Simulation summary

At the r2SCAN level, Cu1 O4 S1 (#15) shows a formation energy from the elements of -1.25 eV per atom. In experiments on Cu1 O4 S1 (chalcocyanite, Pnma), the formation enthalpy is -771.4 kJ/mol, or -1.333 eV/atom (298.15 K).